DFT results

crystal & case & method & remark & Cu 2p3/2 binding energy (referenced to the Fermi level, calibrated to one measured line) [eV] & ΔBE(Cu 2p3/2) vs. the substrate peak [eV] \\
\hline
clean Cu(111) & surface Cu atom (bonded to 9 Cu, and to C of the adsorbate; 0.1 Å above the adsorbate-free surface's top heavy atom; one of 3 alike) beside the adsorbed product of the step AlMe2(OiPr) → AlMe(OiPr)* + Me*, adsorption density 1.14 nm⁻² & RPBE ΔSCF on r2SCAN+rVV10 geometries & its lab check passed, but had no case like this; the product may have lower forms & 932.64 & -0.17 \\